Simulation summary

As on Ga's site with added H near the interface of Al2O3 on cation-terminated In0.5Ga0.5As(001) (0.6 Å into the In0.5Ga0.5As from interface 1, the upper cation-terminated (001) face of In0.5Ga0.5As against Al2O3) was studied in HSE06 hybrid DFT (remark: one site in one model; shallow levels aren't counted; the passivant doesn't stay bonded at the defect; includes a wider rearrangement of the stack), where its stable charge state across the In0.5Ga0.5As band gap equals 1 e.